Simulation summary

compound, case, theory, remark, zirconium 3d5/2 core-electron binding energy shift (ΔCEBE) from the same level in the substrate [eV]
pristine monoclinic ZrO2(-111), "surface Zr atom (bonded to 5 O, and to F of the adsorbate; 1.4 Å below the adsorbate-free surface's top heavy atom) beside reacted XeF2 (split into Xe (on Zr) and 2 × F (on Zr)), θ = 0.75 nm⁻²", HSE06 ΔSCF on r2SCAN+rVV10 geometries, "its lab check passed, but had no case like this; other products may be lower; less sure for a transition metal in a compound", 0.13